First-principles data

zinc-blende CdS (space group F-43m), Cu on Cd's site by DFT-r2SCAN => dNN(Cu–S) at q = 0 2.34 Å, displacement of Cu from the lattice site in charge state 0 0.06 Å